First-principles data

At the r²SCAN level, a 2D sheet of VPt3S3Se5 (space group Cm) (1 layer thick) shows a magnetic moment per atom of 0.1 μB/atom.

According to r²SCAN, the (010) face of Ba2NiB2O6 (space group C2/m) (7.9 Å thick) has a magnetic moment per atom of 0.2 μB/atom.